Calculated properties

DFT (r2SCAN) run on Na₂NiRh₂S₆ in C2/m, monoclinic finished: NN Ni–S separation = 2.29 Å, NN Rh–S separation = 2.37 Å, NN Na–S separation = 2.84 Å
r2SCAN+rVV10 run on YScSe₃ in Imm2, orthorhombic finished: NN Sc–Se separation = 2.70 Å, NN Y–Se separation = 2.78 Å
DFT (r2SCAN) run on TaMn₁₂ in Fmm2, orthorhombic finished: shortest Mn–Mn distance = 2.39 Å, NN Ta–Mn separation = 2.98 Å
DFT (r2SCAN) run on RbGaO2 in I-42d finished: NN Ga–O separation = 1.85 Å, NN Rb–O separation = 2.86 Å
r2SCAN+U run on CsUPuO₆ in Imma, orthorhombic finished: NN U–O separation = 2.06 Å, NN Pu–O separation = 2.09 Å, NN Cs–O separation = 3.38 Å
r2SCAN+rVV10 run on K₃As in P6₃/mmc, hexagonal finished: NN K–As separation = 3.32 Å
DFT (r2SCAN) run on TaCo₃In₂ in P4/mmm, tetragonal finished: NN Ta–Co separation = 2.59 Å, NN Co–In separation = 2.69 Å
DFT (r2SCAN) run on Ag₆ThF₁₂ in R3̄, rhombohedral finished: NN Ag–F separation = 2.23 Å, NN Th–F separation = 2.23 Å
DFT (r2SCAN) run on ZnBe₂F₆ in C2/c, monoclinic finished: NN Be–F separation = 1.52 Å, NN Zn–F separation = 1.94 Å
r2SCAN+rVV10 run on PdN2F2 in C2/m finished: shortest N–N distance = 1.09 Å, NN Pd–F separation = 2.00 Å
DFT (r2SCAN) run on Ca₄Pd₂PtAg in R3̄m, rhombohedral finished: NN Ca–Pt separation = 2.96 Å, NN Ca–Pd separation = 3.00 Å, NN Ca–Ag separation = 3.10 Å
DFT (r2SCAN) run on K3NdSm2O6 in C2/m finished: NN Sm–O separation = 2.37 Å, NN Nd–O separation = 2.41 Å, NN K–O separation = 2.80 Å
DFT (r2SCAN) run on Sc₄Ta₂C₃S₃ in C2/c, monoclinic finished: NN Ta–C separation = 2.18 Å, NN Sc–C separation = 2.32 Å, NN Sc–S separation = 2.60 Å
r2SCAN+rVV10 run on Pd₃AuTe₈ in C2/m, monoclinic finished: NN Pd–Te separation = 2.71 Å, NN Au–Te separation = 2.78 Å
r2SCAN+U+rVV10 run on Tl₂MnBr₄Cl₂ in I4/mmm, tetragonal finished: NN Mn–Cl separation = 2.28 Å, NN Mn–Br separation = 2.47 Å, NN Tl–Br separation = 3.51 Å
DFT (r2SCAN) run on ThZn4Ga3 in P4/mmm finished: shortest Ga–Ga distance = 2.41 Å, NN Zn–Ga separation = 2.53 Å, NN Th–Ga separation = 3.26 Å
DFT (r2SCAN) run on TaMoRh6 in P-6m2 finished: shortest Rh–Rh distance = 2.69 Å, NN Mo–Rh separation = 2.70 Å, NN Ta–Rh separation = 2.71 Å
DFT (r2SCAN) run on WPd12Sn3 in P4/mmm finished: shortest Pd–Pd distance = 2.73 Å, NN W–Pd separation = 2.73 Å, NN Pd–Sn separation = 2.78 Å
DFT (r2SCAN) run on Sr₂Pd₆Ge in P3̄m1, trigonal finished: NN Pd–Ge separation = 2.49 Å, NN Sr–Pd separation = 3.01 Å
r2SCAN+rVV10 run on KAg₂SbBr₈ in P1̄, triclinic finished: NN Ag–Br separation = 2.55 Å, NN Sb–Br separation = 2.67 Å, NN K–Br separation = 3.29 Å
r2SCAN+rVV10 run on CaPb₂Sn₃Te₆ in C2/m, monoclinic finished: NN Sn–Te separation = 3.15 Å, NN Ca–Te separation = 3.19 Å, NN Pb–Te separation = 3.23 Å
r2SCAN+rVV10 run on C₁₀H₂₆IKN₂O₆ in P1̄, triclinic finished: NN O–H separation = 0.97 Å, NN C–H separation = 1.09 Å, NN C–O separation = 1.24 Å, NN C–N separation = 1.50 Å, NN K–O separation = 2.73 Å, NN H–I separation = 2.97 Å
DFT (r2SCAN) run on Ba₂Zn₄InGe₃ in P4̄m2, tetragonal finished: NN Zn–Ge separation = 2.56 Å, NN Zn–In separation = 2.74 Å, NN Ba–Ge separation = 3.42 Å
DFT (r2SCAN) run on Ca₂AgPuO₆ in C2/m, monoclinic finished: NN Pu–O separation = 1.95 Å, NN Ag–O separation = 2.27 Å, NN Ca–O separation = 2.29 Å
DFT (r2SCAN) run on Ca₂PtCuN in P4/mmm, tetragonal finished: NN Cu–N separation = 1.84 Å, NN Ca–N separation = 2.45 Å, NN Ca–Pt separation = 3.06 Å
DFT (r2SCAN) run on SmCrGe₃ in P6₃/mmc, hexagonal finished: NN Cr–Ge separation = 2.53 Å, shortest Ge–Ge distance = 2.53 Å, NN Sm–Ge separation = 3.07 Å
DFT (r2SCAN) run on Pd₃PtBi₂ in Immm, orthorhombic finished: shortest Pd–Pd distance = 2.79 Å, NN Pd–Pt separation = 2.82 Å, NN Pd–Bi separation = 2.83 Å
DFT (r2SCAN) run on Er₂S₃ in Pnma, orthorhombic finished: NN Er–S separation = 2.71 Å
DFT (r2SCAN) run on CaGaNbO₅ in C2/c, monoclinic finished: NN Ga–O separation = 1.83 Å, NN Nb–O separation = 1.96 Å, NN Ca–O separation = 2.34 Å
DFT (r2SCAN) run on Y₂MnIr₃P₄ in P4̄m2, tetragonal finished: NN Ir–P separation = 2.33 Å, NN Mn–P separation = 2.45 Å, NN Y–P separation = 3.08 Å
DFT (r2SCAN) run on Ba₂Pt₇Al₁₂ in P6̄, hexagonal finished: NN Pt–Al separation = 2.50 Å, NN Ba–Al separation = 3.29 Å, NN Ba–Pt separation = 3.31 Å
r2SCAN+rVV10 run on La6Co2Ir in P-31m finished: NN La–Co separation = 2.76 Å, NN La–Ir separation = 2.85 Å